DFT results

amorphous indium gallium zinc oxide with an atomic ratio of In:Ga:Zn = 1:2:1, O atom (of a hydroxyl; neighbours Ga at 1.89 Å (which has 5 O), Zn at 2.00 Å (4 O); H at 0.976 Å; 0.98 Å from the defect) at interstitial H (charge +1; as a hydroxyl; nearest metals Ga at 2.4 Å, Zn at 2.6 Å, Ga at 2.7 Å, Ga at 3.3 Å and In at 3.4 Å); r2SCAN with a full core hole (remark: such values missed their lab check; a learned potential made the glass); shift of the onset of the O K-edge absorption (relative to the same atom without the defect) 2.44 eV; shift of the centroid of the O K-edge absorption (relative to the same atom without the defect) 1.01 eV